| crystal | symmetry | theory | remark | DOS near EF (about ±0.2 eV) [states/eV per atom] | spin polarization near EF [%] | maximum atom-resolved spin moment [μB] |
|---|---|---|---|---|---|---|
| Ba2V2Se2OF2 | I4/mmm | LDA (VWN) | not the ground state | 0.659 | 23.03 | 1.429 |